compound & system & functional & remark & result \\
\hline
(101) surface of α-cristobalite SiO$_{2}$ with 4.9 F/nm² & ligand transfer F* + GeCl4 → Cl* + GeFCl3, which hands Cl to a top Si atom (originally bonded to 3 O and 1 F), cell area 1.63 nm² & rev-vdW-DF2//r2SCAN+rVV10 & not checked against measurements & ΔE$_{ads}$ before reaction (negative if bound) -0.30 eV; energy change of reaction, separated reactants to products after desorption 0.60 eV; energy of reaction from the isolated reactants to the adsorbed products, without desorption 0.38 eV; desorption energy (E$_{des}$) of the gas-phase product 0.22 eV \\
H-terminated Si(111) with one H per top-layer Si atom & etch step (*Si)3SiH + Br2(g) → (*Si)2SiHBr + *SiBr (Br2 breaking the Si-Si back bond), cell area 1.15 nm² & rev-vdW-DF2//r2SCAN+rVV10 & not checked against measurements & ΔE$_{ads}$ before reaction (negative if bound) -0.32 eV \\